- trigonal Sr<sub>3</sub>ZrTi<sub>2</sub>O<sub>9</sub> (P-3m1, no. 164): SevenNet-l3i5 (machine-learned potential) (remark: without LO-TO splitting) highest optical phonon frequency at Γ 824 cm⁻¹
- Ba4Zn3Al (Pmm2): PET-OMAD-S (machine-learned potential) E<sub>form</sub> -0.14 eV atom⁻¹